Calculated properties

Crystal  Case  Method  Remark  Activation barrier (from the adsorbed state) [eV]  Transition-state energy (relative to the separated reactants) [eV]
amorphous SiO2 with 4.1 F per nm²  reaction F* + MoCl5 → Cl* + MoFCl4, 1.45 nm² cell  rev-vdW-DF2//r2SCAN+rVV10  r2SCAN+rVV10 missed its lab check on barriers; one patch of a glass that a learned potential made; the slab has a lower form  1.08  0.56